We ran optB88-vdW//rev-vdW-DF2 on atomic H adsorbed on Si-terminated CoSi2(111) precovered with 1.3 iPr-amd per nm² (1.49 nm² cell, iPr-amd: N,N'-diisopropylacetamidinate) (remark: the same calculation in rev-vdW-DF2 missed its lab check on clean surfaces) and found that its E_form (ref. H2(g)) is -0.31 eV.
We ran HSE06 on r²SCAN geometries on an H atom (of a hydroxyl; nearest O at 0.978 and 1.95 Å; its O has In at 2.09 Å (which has 6 O), Ga at 2.15 Å (5 O), In at 2.29 Å (6 O)) at interstitial H (charge +1; as a hydroxyl; nearest metals Ga at 2.5 Å, In at 2.6 Å, Ga at 2.7 Å, In at 2.9 Å and Ga at 2.9 Å) in a-In–Ga–Zn–O with cation ratio In:Ga:Zn = 2:3:1 (remark: such values missed their lab check, which had only other elements; a learned potential made the glass) and found that its electric quadrupole coupling constant C_Q of the ²H nucleus is 0.254 MHz and its asymmetry η_Q of the quadrupole coupling tensor is 0.03.
We ran HSE06 on a substitutional Ir impurity at the Nb site (Ir_Nb) in B-Nb2O5 [No. 15] (remark: spin-orbit coupling matters here, and is left out; less sure for a partly filled d or f shell; a charge may not be stable; the host's gap is unsure) and found that its transition level ε(-1/-2) measured from the VBM is 2.45 eV and its transition level ε(-1/-2) measured down from the CBM is 1.64 eV.
We ran r²SCAN+rVV10//rev-vdW-DF2 on the reaction Ir(C2H4)2(acac)(g) + N2H4(g) → Ir(s) + 5/2 C2H4(g) + 2 HCN(g) + 2 CO(g) + 7/2 H2(g) (acac: acetylacetonate) (remark: this method missed its lab check, putting depositions too far uphill) and found that its ΔE_rxn (electronic) is 6.18 eV, its reaction free energy ΔG(T = 200 °C, p_i = 1 bar for each gas) is -0.58 eV, its reaction free energy ΔG(T = 300 °C, p_i = 1 bar for each gas) is -1.74 eV and its reaction free energy ΔG(T = 400 °C, p_i = 1 bar for each gas) is -2.90 eV.
We ran B3LYP-D4/C-PCM with no outer waters on [Bi(C2H3O2)2(H2O)5]+ in water (distorted dodecahedral, singlet, ligand bound by 3 carboxyl O; ligand, in any protonation state: acetate) and found that its shortest Bi–ligand bond distance among the carboxyl O donors is 2.323 Å, its longest Bi–O coordination bond length to a carboxyl donor atom is 2.459 Å, its length of the shortest Bi–OH₂ bond is 2.550 Å and its largest Bi–O_w bond distance is 2.696 Å.
When a ferroelectric Pca2_1 Hf0.5Zr0.5O2(001) film sandwiched between Ti-terminated TiN(111) electrodes under short-circuit conditions (8 cation planes thick, ordered alloy, rock-salt TiN strained to fit the film, abrupt single-domain model, polarization counted from cubic fluorite, polarized from bottom to top, with one added H atom in the top electrode, one per 79 Å², neutral cell) is calculated with spin-polarized r²SCAN+rVV10 on geometries relaxed without spin (remark: not checked against measurements; the film became distorted at an interface), the incorporation energy of the added H relative to H2 at 0 K, uncorrected is 2.06 eV.
When an O atom (bonded to 3 In; 3.99 Å from the defect) at interstitial H (charge -1; as a hydroxyl; nearest metals Ga at 2.4 Å, In at 2.7 Å, In at 2.8 Å, Ga at 2.8 Å and In at 3.0 Å) in amorphous InGaO_x (In/Ga = 2/1) is calculated with LAK on r²SCAN geometries (remark: such values missed their lab check; a learned potential made the glass; it may ionize in a larger cell; metals trap two of the electrons, and in HSE06 such forms are almost never as stable as charge +1), the ¹⁷O QCC (C_Q) is -3.23 MHz.
We ran r²SCAN+rVV10 on initially bare Pd(100), after adsorbing 13.2 Cl per nm² (1.21 nm² cell) (remark: a rebuilt layer, which a real surface needn't reach; its electronic state is in doubt; r2SCAN+rVV10's magnetism here may be an artefact) and found that its number of back bonds broken in the simulation cell is 28.
When Si2Cl6 adsorbed on Si-terminated NbSi2(10-12) precovered with 5.2 I per nm² (1.53 nm² cell) is calculated with RPBE//rev-vdW-DF2 (remark: the same calculation in rev-vdW-DF2 missed its lab check on clean surfaces), the E_ads (negative if bound) is 0.36 eV and the weakening of adsorption relative to the clean surface (positive if weaker) is -0.08 eV.
We ran BEEF-vdW on rev-vdW-DF2 geometries on an ordered monolayer of the sulfonic acid C6H6O3S (R-SO3H → RSO3* + ½ H2, R = phenyl) on bare Au(111) substrate (3.43 molecules/nm², 1 per cell) (remark: not checked against measurements; without the herringbone reconstruction) and found that its per-molecule reaction energy ΔE_r (from the uncoated surface and gaseous reactant, ΔE_r < 0 favorable) is 0.03 eV and its WF of the uncoated surface is 5.37 eV.
When solid V(C10H21O)3O (C10H21O has SMILES CC(C)(C)C(C)([O-])C(C)(C)C) (molecular crystal, SG C2/c, 4 f.u./primitive cell, disordered structure treated as ordered) is calculated with r²SCAN+rVV10//rev-vdW-DF2 (remark: the same calculation in rev-vdW-DF2 missed its lab check on differences between like compounds), the electronic energy change on sublimation (no vibrational terms) is 165.2 kJ mol⁻¹ and the enthalpy of sublimation at 298 K, estimated as the static sublimation energy minus 2RT is 160.2 kJ mol⁻¹.
When the band of the bend of OH bonded to Ga (mixed with the bend of OH bonded to Ga and Hf; the lower in wavenumber of 2 such; one mode per cell) at the reacting site after the step O-HfCl3* + H2O → O-HfCl2(OH)* + HCl (earlier: HfCl4 binds at O-H and loses Cl as HCl) on a-InGaZnO4 surface at a coverage of 6.9 OH/nm² (simulation cell of 1.2 nm²) is calculated with PBEsol (remark: not checked against measurements; one small patch, and a learned potential made the glass; other bonds also changed, which the equation doesn't show; the product may have lower forms; rough, from few k-points), the sum of the two in-plane components of the infrared intensity per cell is 160 km/mol.
We ran ωB97M-V//ωB97X-D3(BJ) on the fragmentation of gaseous PH2(NiPr2) into PH2 and NiPr2⁻ upon electron capture (remark: not checked against measurements) and found that its reaction threshold energy from thermochemistry at 0 K is 2.03 eV.
We ran r²SCAN ΔSCF on r²SCAN+rVV10 geometries on a Cl atom (in Cl3Zr; bonded to Zr, and to Hf of the surface; one of 2 alike) of the adsorbed product of the step ZrCl4 → ZrCl3* + Cl* on bare (-111) surface of monoclinic HfO2 (surface coverage 0.76 nm⁻²) (remark: its lab check passed, but had no case like this; the product may have lower forms) and found that its Cl 2p3/2 binding energy (referenced to the vacuum level of the adsorbate-free surface, calibrated to one measured line) is 204.46 eV.
When the aqueous oxidation of the Si-Si bond of SiF3-SiF3 (a cluster model of silicon) by H2O2 (3 further explicit waters, etchant at 1 mol/L, multistep oxidation) is calculated with LC-ωPBE-D3(BJ)/SMD//B3LYP-D4 (remark: this method missed its lab check), the Gibbs free energy of TS5 (H transfer) relative to the separated reactants at 25 °C is 3.1 kJ mol⁻¹, the free-energy difference at 25 °C (fifth intermediate, an adduct, minus separated reactants) is -1.5 kJ mol⁻¹, the G_rel of intermediate 6 (adduct, 25 °C, zero at isolated reactants) is -0.2 kJ mol⁻¹, the Gibbs energy of the seventh transition state relative to the separated reactants (2 Si-O bonds form, Si-Si breaks, O-O breaks and H transfer, 25 °C) is 33.0 kJ/mol and the product-complex free energy at 25 °C, referenced to the free reactants is -588.2 kJ mol⁻¹.
We ran rev-vdW-DF2 on Ni single adatom on one-layer WSe2, 3% biaxial stretch (remark: the same calculation in r2SCAN+rVV10 missed its lab check on metal adatoms; the adatom is metastable, as it's lower once it enters or rearranges the surface; the program warned about an electronic state) and found that its adatom adsorption energy E_ads (gas-phase atom as zero, negative if bound) is -2.940 eV.
We ran LAK on r²SCAN geometries on Cd-substituted 4H-SiC (P63mc, dopant concentration 7.6×10²⁰ cm⁻³, 1.56% of C positions) (neutral dopants periodically arranged on hexagonal sites (4 Si neighbors, symmetry 3m), undoped lattice constants from r2SCAN, SOC omitted) (remark: not checked against measurements) and found that its calculated average energy of the lowest minority-spin dopant band in the gap above the VB edge is 1.91 eV, its calculated lowest minority-spin in-gap impurity band, lower edge relative to the valence band maximum is 1.84 eV, its calculated E_IB,top − E_VBM for the lowest minority-spin in-gap impurity band is 1.96 eV, its occupancy f of the lowest minority-spin impurity band (IB) in the gap is 100 %, its percentage of the lowest minority-spin impurity band in the gap residing on Cd is 28 % and its proportion of the lowest in-gap impurity band localised on the neighbours of Cd (minority spin) is 30 %.
We ran LAK on r²SCAN geometries on a Ga atom (bonded to 5 O; to 4 O without the defect; 3.78 Å from the defect) at an O vacancy (charge 0; the missing O was bonded to 3 In and 1 Ga; nearest metals In at 1.5 Å, In at 2.4 Å, Ga at 2.5 Å, In at 2.6 Å and In at 2.8 Å) in amorphous In-Ga oxide (In:Ga = 3:1) (remark: such values missed their lab check; a learned potential made the glass; it may ionize in a larger cell; includes a lasting rearrangement of the glass) and found that its ⁷¹Ga quadrupolar coupling constant C_Q is 21.4 MHz.
When the Ge-Y pair (Ge_Al–Y_Al) in sapphire (Al2O3) (charge 0, spin 1/2, about C3 symmetry, nucleus: Al with 6 O at 1.83 to 2.00 Å, 3.6 Å from the atom with the most spin, mean of 3 alike) is calculated with DD-PBE0 on HSE06 geometries (remark: this charge is never the stable one), the aluminum-27 nuclear quadrupole coupling eQV_zz/h is 3.18 MHz and the ∫(ρ↑ − ρ↓) dV over the atom's Voronoi cell is 0.003 electrons.
We ran RPBE on AsH3/Al(111), clean surface (associative (non-dissociative) adsorption at 0.91 nm⁻²) (remark: the same calculation in r2SCAN+rVV10 missed its lab check; the program warned about an electronic state) and found that its adsorption energy E_ads (negative = exothermic) is -0.03 eV.
When an individual Pd atom on the (111) surface of Rh is calculated with r²SCAN+rVV10 (remark: this method missed its lab check on barriers; the slab's magnetism may be an artefact), the hopping diffusion barrier E_hop along the lowest-barrier direction is 0.132 eV.
When a substitutional Zn impurity at the Ge site (Zn_Ge) in rutile GeO2 [No. 136] (charge +1, spin 3/2, about C2h symmetry, nucleus: Zn with 6 O at 1.95 to 2.06 Å, part of the defect, 2.06 Å from the atom with the most spin) is calculated with DD-PBE0 on HSE06 geometries (remark: the isotropic part lacks core polarization), the isotropic hyperfine coupling constant of ⁶⁷Zn is -28.2 MHz and the axial component (A∥ − A_iso)/2 of the ⁶⁷Zn hyperfine tensor is -7.48 MHz.
We ran PBEsol on a single Al atom adsorbed at an A-type, square-microfaceted step of Hf(0001) (remark: the same calculation in r2SCAN+rVV10 missed its lab check on metal adatoms) and found that its atomic adsorption energy at the ascending step edge, relative to the free atom (negative if bound) is -4.438 eV.
When an O atom (bonded to 1 Ga and 3 Zn; 3.82 Å from the defect) at interstitial H (charge -1; as a hydroxyl; nearest metals Zn at 2.2 Å, Zn at 2.4 Å, Zn at 2.5 Å, Zn at 2.6 Å and Zn at 2.7 Å) in amorphous GaZnO_x (Ga/Zn = 1/2) is calculated with LAK on r²SCAN geometries (remark: such values missed their lab check; a learned potential made the glass; metals trap two of the electrons, and in HSE06 such forms are almost never as stable as charge +1; includes a lasting rearrangement of the glass; the sign means little, as η is near 1), the ¹⁷O QCC (C_Q) is 2.91 MHz.
We ran PBEsol with a finer k-mesh on r²SCAN+rVV10 geometries on a shorted capacitor of polar (Pca21) Hf0.5Zr0.5O2 (001) on Ti-ended TiN(111) and under Ir(111) (8 cation planes thick, ordered alloy, rock-salt TiN and fcc Ir strained to fit the film, abrupt single-domain model, polarization counted from cubic fluorite, polarized toward the top interface) (remark: the same calculation in HSE06 missed its lab check; the top electrode is strained by up to 6.9%) and found that its φ_Bn at the interface where P points from the electrode into the film is 0.95 eV, its electron barrier height for polarization directed toward the interface is 2.60 eV, its Φ_p (P pointing away from the interface) is 3.14 eV and its hole Schottky barrier height with polarization pointing toward the interface is 1.49 eV.
We ran r2SCAN on an unsupported 1.24-nm-thick nanosheet with (010) faces, made of TiSi2 [No. 70] (a < b < c, 18 atomic layers thick, both surfaces Si-terminated and cut 0.72 Å above the next Ti layer, ordered N adlayer of 4.9 atoms/nm² on the top surface, transport along [10-1] at 300 K) (remark: not checked against measurements; partly reconstructed from the ideal cut) and found that its width-normalized ballistic conductance is 5.57 G₀/nm, its ballistic Landauer conductance per cross-sectional area G/A is 0.350 ×10¹⁵ S/m², its area-normalized ballistic conductance relative to bulk is 0.600, its (σ/τ)/(σ/τ)_bulk at equal constant τ is 0.439 and its fraction of the adsorbate-free film's ballistic conductance along the same lattice direction is 0.757.
We ran r2SCAN on the 12 non-hydroxyl O atoms (those within 4 Å of the defect) at interstitial H (charge -1; as a hydroxyl; nearest metals Ga at 2.3 Å, Ga at 2.6 Å, In at 2.6 Å, Ga at 2.7 Å and In at 2.7 Å) in amorphous In-Ga oxide (In:Ga = 1:1) (remark: not checked against measurements; a learned potential made the glass; metals trap two of the electrons, and in HSE06 such forms are almost never as stable as charge +1; includes a lasting rearrangement of the glass; without the cell's charged background, about 0.2 eV higher per unit of positive charge) and found that its average O 1s XPS binding-energy shift (initial-state approximation, referenced to the same atoms without the defect) is -0.03 eV.
We ran ωB97M-V/C-PCM//B3LYP-D4 with no outer waters and a literature proton hydration energy on the aqueous speciation reaction [Bi(C2H5O7P2)(H2O)4] + H2O = [Bi(C2H5O7P2)(OH)(H2O)4]^- + H^+ (ligand, in any protonation state: 1-hydroxyethane-1,1-diphosphonate) (remark: the same calculation in ωB97M-V/SMD missed its lab check) and found that its pKa value at 25 °C is 4.9.
When K on Mg's site in MgZn3Se4 [P-43m] (an ordered alloy) is calculated with r²SCAN with HSE06 band edges + a polaron self-interaction correction (remark: the host's gap may be too narrow; this method missed its lab check), the acceptor ionization energy (0/-1) is 0.92 eV and the transition level ε(0/-1) measured down from the CBM is 1.72 eV.
We ran HSE06 on the Hf-O pair (Hf_Si–O_N) in β-Si3N4 [No. 176] (charge 0, spin 1/2, on the N site with 3 Si at a mean 1.73 Å, about Cs symmetry, nucleus: Si with 1 O at 1.70 Å and 3 N at 1.70 to 1.75 Å, 2.96 Å from the atom with the most spin) (remark: this charge is never the stable one; the isotropic part lacks core polarization) and found that its isotropic part of the ²⁹Si hyperfine tensor is -11.7 MHz and its ²⁹Si anisotropic HFCC A_aniso (A∥ = A_iso + 2A_aniso) is -0.65 MHz.
When a top Mn atom (originally bonded to 5 Cl) carrying 1 H (the surface has 1 Cl fewer) on MnCl2(10-14) (1.58 nm² cell) is calculated with r²SCAN+rVV10, the Bader charge of the Mn atom is 1.36 e, the Δz of the Mn atom (positive outward) is -0.06 Å, the shortest bond distance from the Mn atom to the surface is 2.40 Å and the CN of Mn to the surface (remaining bonds, excluding ligands) is 4.
We ran RPBE//rev-vdW-DF2 on Zr(CH3C(CH2)CH3)F3 adsorbed on Al-terminated D023-ZrAl3(110) (remark: the same calculation in rev-vdW-DF2 missed its lab check) and found that its formation energy (reference phases: Zr(s), CH4(g), HF(g), H2(g)) is -2.21 eV.